DFT results

formula  symmetry  theory  remark  magnetic moment per atom [μ_B/atom]
Al1 Ba2 O16 Sr6 V3  P-1  r²SCAN+U  the magnetic order is undecided  0.07